Computed values

PET-MAD-S 1.6 (machine-learned potential) predicts that CdZn5S5Se (P3m1) has a C44 of 23.44 GPa, a Poisson's ratio (Voigt–Reuss–Hill average) of 0.318, a polycrystalline longitudinal sound velocity of 4.888 km s⁻¹, a S-wave velocity of the polycrystalline material of 2.524 km s⁻¹ and a Debye temperature ΘD from the average sound velocity of 304.9 K.

r²SCAN+D3(BJ)-ATM predicts that Rb2TlTaSe4 (I-42m) has an ε(0) of 10.6.

hybrid DFT (HSE06) gives Ca2IrRhN2 (Pmmm) a calculated band-gap energy of 0.00 eV.

TM predicts that MgAuGaSe3 (Cm) has a near-Fermi-level density of states (DOS, window half-width ≈ 0.2 eV) of 0.037 states/eV per atom.

MACE-MPA-0+D3(BJ) (machine-learned potential) gives K2Na2TiTe4 (C222) (under biaxial strain of +2% in the (100) plane) an energy difference ΔE with respect to the unstrained lattice of 1.997 meV/atom and a ⟨σ∥⟩ (tension positive) of 0.406 GPa.

DFT (r2SCAN) gives RbLiGa2S4 (I-4) (under biaxial strain of +3% in the (100) plane) a volume of 24.7 Å³ per atom.

PET-MAD-S 1.6 (machine-learned potential) predicts that Hf3ZnAl2 (P4/mmm) has a lowest zone-centre optic mode frequency (negative when imaginary) of 79.21 1/cm.

hybrid DFT (HSE06) predicts that TaMn4Ru (F-43m) (under biaxial strain of -2% in the (111) plane) has a lowest zone-centre optic mode frequency (negative when imaginary) of 149.8 1/cm.

hybrid DFT (HSE06) gives W2CSi (Imm2) a volume of 12.6 Å³ per atom.

DFT (PBEsol) predicts that BaAg2Pb2 (I4/mmm) has a ΔEf of -0.27 eV atom⁻¹.

DFT-LDA predicts that LaRh2B2C (I4/mmm) (remark: doubtful: it includes the strain energy of another functional's geometry) has a ΔEf of -0.59 eV atom⁻¹.

MACE-MPA-0 (machine-learned potential) gives Li2SrTiO4 (I-42m) a Hill-averaged shear modulus GH of 37.74 GPa, an isotropic Young's modulus in the Voigt–Reuss–Hill (VRH) scheme of 97.36 GPa, a C11 of 168.8 GPa, a C12 of 49.42 GPa, a C13 of 50.58 GPa and a C33 of 88.37 GPa.

PET-MAD-S 1.6 (machine-learned potential) predicts that Li2ThGeS4 (P2/m) has a Hill-averaged shear modulus GH of 29.48 GPa, an isotropic Young's modulus in the Voigt–Reuss–Hill (VRH) scheme of 72.47 GPa, a largest normal-mode wavenumber at the simulation cell's Brillouin-zone center of 319.4 1/cm, a Poisson's ratio (Voigt–Reuss–Hill average) of 0.229, a polycrystalline longitudinal sound velocity of 4.324 km s⁻¹ and a S-wave velocity of the polycrystalline material of 2.564 km s⁻¹.

As measured, In2O3 (Ia-3) has an optical gap of 3.75 eV (direct, undoped). evGW0@PBEsol gives diindium trioxide (Pbcn) (+1.5% axial strain in the [010] direction) a calculated band-gap energy of 1.83 eV.

DFT (PBEsol) predicts that Sr2ScWS3O3 (Cm) has a ΔEf of -2.19 eV atom⁻¹.

hybrid DFT (HSE06) gives BiMoN3 (Cmcm) (under biaxial strain of -2% in the (001) plane) an a of 3.434 Å, a b-axis lattice constant of 13.19 Å, a c lattice constant of 6.205 Å, a calculated density of 8.200 g cm⁻³, a mean nearest-neighbour distance of 1.912 Å and a minimum first-shell distance around Mo of 1.791 Å.